Calculated properties

## monoclinic ordered Si0.25Ge0.75C in No. 8
HSE06 results
density: 5.332 g/cm³
mean nearest-neighbor separation: 1.927 Å
lattice parameter along the a axis: 21.59 Å
unit-cell edge length b: 3.183 Å
lattice constant c: 5.512 Å
interaxial angle β in the conventional cell: 104.8 deg

## rhombohedral ordered Rb0.8K0.2H in No. 166, (11-20)-oriented surface, 4.1 Å film
PBEsol results
IP: 3.30 eV

## chalcopyrite-type ZnSnSb2, point defect Cd_Sn, 1 in 8
r²SCAN results
substitutional energy: 0.57 eV

## monoclinic K2AgAuS2 in No. 12, (100)-oriented surface, 12.1 Å film
LAK results
CBM depth below vacuum: 1.97 eV

## monoclinic Pb2Sn4S3Se3 in No. 10, (110)-oriented surface, 7.2 Å film
HSE06 results
calculated smallest valence-to-conduction band gap at the same k-point: 0.997 eV

## LaVO4 in I41/a, (001) surface, 14.8 Å film
SCAN+rVV10 results
IP: 7.13 eV

## orthorhombic CuAsSe2 in No. 62, 2D slab, 2 layers
MACE-MPA-0+D3(BJ) (machine-learned potential) results
cleavage energy Ecl: 0.74 J m⁻²

## rhombohedral MgI2 in No. 166, 2D slab, 1 layer
HISS results
IP: 7.43 eV

## hexagonal Sc2NS in No. 194, (11-20)-oriented surface, 6.6 Å film
PBEsol results
WF: 3.00 eV

## Cs4Pb3GeSb4 in Cm
PBEsol results
ΔE_mix vs. P63mc CsGeSb and P63mc CsPbSb: 12.12 meV per atom

## monoclinic ThSe2Cl2 in No. 12, 2D slab, 1 layer
HSE12 results
calculated smallest valence-to-conduction band gap at the same k-point: 3.304 eV

## 2H-ScCuO2, point defect Pt_Sc, 1 in 8
PBEsol results
net spin magnetisation per cell: 1 Bohr magnetons
maximum local spin moment: 0.458 Bohr magnetons

## cubic Fr2ScInBr6 in No. 225, point defect Pb_In, 1 in 4
r²SCAN results
lattice parameter along the a axis: 11.57 Å
doped-site bond distance d_avg, averaged over the 6 nearest neighbours: 3.080 Å
relative change in volume per atom: -0.396 %

## triclinic Sr2ZrTaO6 in No. 2, point defect In_Ta, 1 in 4
HSE06 results
remark: doubtful: it includes the strain energy of another functional's geometry
substitutional energy: 1.32 eV

## tetragonal B5N4P in No. 82, (100)-oriented surface, 9.0 Å film
HSE06 results
calculated smallest valence-to-conduction band gap at the same k-point: 2.644 eV

## triclinic Li6TaNbO8 in No. 2
MS-B86bl results
average electron effective mass: 1.06 m0